Crystal & Case & Method & Remark & q (E$_{VBM}$ ≤ E$_{F}$ ≤ E$_{CBM}$, Al$_{0.25}$Ga$_{0.75}$N) [e] \\
\hline
O_N near the Al$_{2}$O$_{3}$/Al$_{0.25}$Ga$_{0.75}$N(0001) interface & depth 3.6 Å in the Al$_{0.25}$Ga$_{0.75}$N, Ga-polar (0001) face against Al$_{2}$O$_{3}$, interface 1 & r²SCAN & one site in one model; shallow levels aren't counted & 1 \\